Computed values

Compound & Symmetry & Theory & Result \\
\hline
triclinic Mg2Co3O8 & P-1 & r2SCAN+U & average on-site force constant of Mg 130 N/m; average on-site force constant of Co 565 N/m; average on-site force constant of O 257 N/m \\
γ-germanium nitride & Fd-3m & r²SCAN & average on-site force constant of Ge 371 N/m; average on-site force constant of N 322 N/m \\
Y3Ag2Al7 & R-3m & r²SCAN & average on-site force constant of Y 109 N/m; average on-site force constant of Ag 86 N/m; average on-site force constant of Al 107 N/m \\
orthorhombic NaLi2AsO4 & Pmn2_1 & r²SCAN & average on-site force constant of Na 63 N/m; average on-site force constant of Li 76 N/m; average on-site force constant of As 821 N/m; average on-site force constant of O 258 N/m \\
KLiYF5 & P21/c & r²SCAN & average on-site force constant of K 52 N/m; average on-site force constant of Li 75 N/m; average on-site force constant of Y 278 N/m; average on-site force constant of F 95 N/m \\
monoclinic BiRuS & P2_1/c & r²SCAN & average on-site force constant of Bi 168 N/m; average on-site force constant of Ru 253 N/m; average on-site force constant of S 188 N/m \\
rhombohedral Li7UO6 & R3 & r2SCAN+U & average on-site force constant of Li 82 N/m; average on-site force constant of U 537 N/m; average on-site force constant of O 159 N/m \\
trigonal Er2O2(CN2) & P-3m1 & r²SCAN & average on-site force constant of Er 262 N/m; average on-site force constant of C 875 N/m; average on-site force constant of O 215 N/m; average on-site force constant of N 494 N/m \\
monoclinic Li4BiRhO6 & C2 & r²SCAN & average on-site force constant of Li 43 N/m; average on-site force constant of Bi 436 N/m; average on-site force constant of Rh 573 N/m; average on-site force constant of O 171 N/m \\
MgBeSe2 & Cm & r²SCAN & average on-site force constant of Mg 109 N/m; average on-site force constant of Be 101 N/m; average on-site force constant of Se 134 N/m \\
rhombohedral Rb3Au3Sb2 & R-3m & r2SCAN+rVV10 & average on-site force constant of Rb 27 N/m; average on-site force constant of Au 72 N/m; average on-site force constant of Sb 119 N/m \\
orthorhombic Ca2PN3 & Cmce & r²SCAN & average on-site force constant of Ca 132 N/m; average on-site force constant of P 695 N/m; average on-site force constant of N 310 N/m \\
cubic Ho3Cu3Sb4 & I-43d & r²SCAN & average on-site force constant of Ho 90 N/m; average on-site force constant of Cu 100 N/m; average on-site force constant of Sb 125 N/m \\
orthorhombic hafnium pentatelluride & Cmcm & r2SCAN+rVV10 & average on-site force constant of Hf 175 N/m; average on-site force constant of Te 91 N/m \\
α-strontium cyanamide & - & r²SCAN & average on-site force constant of Sr 105 N/m; average on-site force constant of C 854 N/m; average on-site force constant of N 475 N/m \\
Zr3TiN4 & R-3m & r²SCAN & average on-site force constant of Zr 229 N/m; average on-site force constant of Ti 134 N/m; average on-site force constant of N 195 N/m \\